Mn substituting for Al at the Σ7 (321)[-111] symmetric tilt grain boundary in CsCl-type NiAl, one solute atom per 0.92 nm² by DFT-r2SCAN (remark: not checked against measurements) → solute binding energy at the most stable site relative to a substitutional site in bulk NiAl, negative if bound -0.22 eV